Calculated properties

- Rh-Co-Ni-Al compound RhCo2Ni2Al5 (space group P4/mmm), (101)-oriented surface, 5.6-Å-thick slab: PBEsol+SOC E_vac − EF 4.2 eV
- ordered Sr1.5Ca0.5Zn (110) (space group P4/mmm), 10.9-Å-thick slab: optB88-vdW E_vac − EF 1.5 eV
- cubic tin telluride, Rh at the Sn position (Rh_{Sn}), substitution level 1/16: DFT-r2SCAN cell parameter a 6.305 angstrom, average distance from the dopant site to its 6 nearest neighbors 2.835 angstrom, relative change in mean atomic volume -3.117 %
- Zr-V-Ga compound Zr6VGa2 (space group P-62m), (10-10)-oriented surface, 13.0-Å-thick slab: DFT-HSE06 theoretical band gap 0.0 eV
- Ca2MgSbBi (space group Cmc2_1): DFT-PBEsol cell volume per atom 29 Å3/atom
- Ti3VN4 (space group Cmmm): DFT-HSE06 theoretical band gap 0.0 eV
- niobium platinum germanide (NbPtGe) (space group Pnma), (010)-oriented surface, 3.9-Å-thick slab: DFT-r2SCAN average nearest-neighbor distance 2.482 angstrom, film thickness measured between the outermost atomic centers 2.800 angstrom, closest atom–atom distance 2.425 angstrom
- potassium aluminum oxide (K3AlO3) (space group C2/m), neutral K vacancy defect (Vac_{K}) (site 2 of 3), 28 atoms/cell: r2SCAN+rVV10 total magnetization of the cell 1 μ_B, maximum spin magnetic moment on a single atom 0.175 μ_B
- Ba7Al13 (space group P-3m1): DFT-PBEsol cell parameter a 5.955 angstrom, c 16.98 angstrom; vs observed: a = 6.099 Å (trigonal, listed as BaAl2, stoichiometry later revised to Ba7Al13)
- Ge5Si (110) (space group C2/m), slab thickness 7.6 Å, H-passivated: DFT-r2SCAN CBM depth below vacuum 2.9 eV
- zirconium titanium molybdenum carbide (Zr2TiMoC4) (space group R3m), neutral native C interstitial (C_{i}), 32-atom host supercell, chemical potentials taken from the elemental phases: DFT-PBEsol formation enthalpy 3.1 eV
- Zr-Rh-Cu-Al compound Zr3RhCu2Al3 (space group P31m), neutral Zr vacancy defect (Vac_{Zr}), 27-atom host supercell, chemical potentials taken from the elemental phases: PET-OMAD-S (machine-learned potential) formation enthalpy 3.3 eV
- Sr-Ag-Sn compound Sr2AgSn5 (space group I4mm), Ge at the Sn position (Ge_{Sn}) (8-fold site), substitution level 1/20: DFT-HSE06 energy of substitution 0.1 eV
- copper iron cobalt germanide (CuFeCoGe2) (space group P2/c), Ni at the Cu position (Ni_{Cu}), substitution level 1/6: DFT-PBEsol energy of substitution -0.4 eV
- magnesium ruthenium arsenide (MgRuAs) (space group P-62m), (10-10)-oriented surface, 5.8-Å-thick slab: rMS-RPBEl (remark: doubtful: it includes the strain energy of another functional's geometry) surface energy per unit area 1.4 J/m^2
- indium fluoride (In2F3) (space group C2/m): DFT-r2SCAN cell parameter a 15.19 angstrom, unit-cell parameter b 4.284 angstrom, c 5.997 angstrom, theoretical density 5.291 g/cm3, average nearest-neighbor distance 2.226 angstrom, conventional unit-cell parameter β 112.8 deg
- ordered Cs0.5K0.5NaSe0.5Te0.5 (space group P4mm): DFT-PBEsol elastic constant C44 7.84 GPa, ΔE_mix vs. P4mm K2Na2SeTe and P4mm Cs2Na2SeTe 6.245 meV atom⁻¹, VRH Poisson's ratio 0.284, vL (polycrystal) 2.977 km/s, speed of sound (shear waves, polycrystal) 1.635 km/s, θD from the mean sound velocity 168.0 K
- scandium digermanide (ScGe2) (space group Cmcm): r2SCAN+SOC (remark: doubtful: it includes the strain energy of another functional's geometry) formation energy -0.6 eV/atom
- anticotunnite lithium sulfide (010), 5.6-Å-thick slab: DFT-HSE06 CBM depth below vacuum 1.8 eV
- Sc-Pd-Pt-Zn compound Sc2Pd2Pt2Zn3 (space group Cm): vdW-DF2 (remark: doubtful: it includes the strain energy of another functional's geometry) ΔE_mix vs. C2/m Sc2Pt4Zn3 and C2/m Sc2Pd4Zn3 -13.21 meV atom⁻¹
- Ba-Pt-Au compound Ba6Pt2Au (space group P-31m), (10-10)-oriented surface, 6.8-Å-thick slab: r2SCAN+rVV10+SOC (remark: doubtful: it includes the strain energy of another functional's geometry) surface energy per unit area 0.6 J/m^2
- WRh5 (space group Amm2), (010) surface, 5.4 Å film: DFT-HSE06 E_vac − EF 4.5 eV
- ZrTaCSn (space group P-3m1), B substituting for C (next to 6 Zr), 1 in 8: DFT-r2SCAN average DOS within approximately ±0.4 eV of the Fermi level 0.360 states/eV per atom
- BaAg6In6 (space group C2/m), neutral Ba-on-In antisite (site 3 of 3), 26-atom cell: DFT-r2SCAN mean radial shift ⟨Δr⟩ of the defect's first neighbours (negative if inward) 0.132 angstrom, maximum host-atom displacement 0.327 angstrom